Calculated properties

In2Ir2O7(110) surface (Fd-3m) / r²SCAN+rVV10 / surface formation energy 1.83 J m-2
cubic perovskite SrNbO3 (Pm-3m), (210) surface / r²SCAN+rVV10 / surface formation energy 1.61 J m-2
Sr3Mg2In9(123) surface (Immm) / DFT-r2SCAN / surface formation energy 0.59 J m-2
Pt2Au(10-10) surface (P-3m1) / DFT-r2SCAN / surface formation energy 1.49 J m-2
Ti2Ni2Ga (P42/mnm), (001) surface, no spin / DFT-r2SCAN / surface formation energy 2.24 J m-2
Ru2Ir (Cmcm), (001) surface / r²SCAN+rVV10 / surface formation energy 3.24 J m-2
ScTa3C4(010) surface (Cmmm) / DFT-r2SCAN / surface formation energy 1.73 J m-2
RbK3Li12Si4O16(100) surface (I4/m) / DFT-PBEsol / surface formation energy 0.72 J m-2